Computed values

MnNaAgTe₂ (space group F222) was studied in GAM, where its highest spin magnetic moment among all atomic sites equals 4.182 Bohr magnetons.